First-principles data

clean molybdenum (110) versus OH-terminated amorphous SiO$_2$ (4.1 OH/nm²), initial uptake of TaCl5 with no inhibitor, precursor at 10 Pa / transition-state theory on optB88-vdW//r2SCAN+rVV10 (no better than guessing on published processes) (remark: r2SCAN+rVV10 missed its lab check on sticking probabilities; first steps on ideal surfaces, not a film's selectivity; one patch of a glass that a learned potential made; the slab has a lower form; this approach missed its lab check on selectivity; uptake on Mo(110) may be too high) / log10 of the uptake rate ratio of Mo(110) to SiO$_2$ at 250 °C 0.0 / log10 of the uptake rate ratio of Mo(110) to SiO$_2$ at 400 °C 0.1 / log10 of the uptake rate ratio of Mo(110) to SiO$_2$ at 550 °C 0.2